Computed values

1. CaCu2AsSb (P3m1, trigonal): GGA-PBEsol density of states within about 0.4 eV of the Fermi energy 0.453 states/eV per atom
2. anticotunnite Mg2Si, lead substitutional on magnesium (12-fold site), sublattice concentration 1/16: HSE06 (remark: doubtful: it includes the strain energy of another functional's geometry) ΔE_sub 1.41 eV
3. Hf5In3 (Cmmm, orthorhombic), neutral boron interstitial, 32-atom simulation cell: GGA-PBEsol density of states within about 0.4 eV of the Fermi energy 0.757 states/eV per atom
4. WPbO4 (P213, cubic), vanadium substitutional on tungsten, sublattice concentration 1/4: GGA-PBEsol total magnetization of the cell 0.999 μB, highest spin moment of any atom 0.276 μB
5. Sc4Al3N7 (R3m, rhombohedral), carbon substitutional on nitrogen (site 2 of 7), x_C = 14.3%: HSE06 (remark: doubtful) total magnetization of the cell 0.375 μB, highest spin moment of any atom 0.310 μB
6. ScPtAg (P4/nmm, tetragonal), (001) facet, slab thickness = 8.7 Å: TM (remark: doubtful: it includes the strain energy of another functional's geometry) E_surf 1.79 J/m²
7. RbBaBr3 (Pmmn), (100) surface, 9.8 Å film: MACE-MPA-0 (machine-learned potential) E_surf 0.22 J/m²
8. LiSrAs (Pnma), (010) surface, 6.7 Å film: PBEsol+D3 (remark: doubtful: it includes the strain energy of another functional's geometry) E_surf 1.04 J/m²
9. Zr2SnPtSe8 (P3m1, trigonal): GGA-PBEsol calculated HOMO-LUMO gap 0.000 eV
10. Ag4Hg2Ge2Te3SSe4 (P1, triclinic): vdW-DF-cx (remark: doubtful: it includes the strain energy of another functional's geometry) formation energy per atom -0.08 eV/atom
11. W4Ta7Mo5 (P-43m, cubic): LDA density of states within about 0.4 eV of the Fermi energy 0.640 states/eV per atom
12. VW3Cr4 (P4/mmm, tetragonal), (110) facet, slab thickness = 10.5 Å: r²SCAN E_surf 3.47 J/m²
13. Ca2ScPd3 (P4/mmm), (101) surface, 9.6 Å film: r²SCAN+SOC E_vac − E_F 3.27 eV
14. Pt2GaSi (P21/m, monoclinic), neutral native gallium interstitial, 32-atom simulation cell: v2-sregTM density of states within about 0.4 eV of the Fermi energy 0.219 states/eV per atom
15. In2Al2P3As (Cm, monoclinic), neutral vacancy on the aluminum sublattice (next to 1 As and 3 P), relative to the pure elements, supercell of 32 atoms: r²SCAN formation energy 3.83 eV
16. Nb8Ni (I4/mmm), (110) surface, 20.3 Å film: HSEsol calculated energy band gap 0.00 eV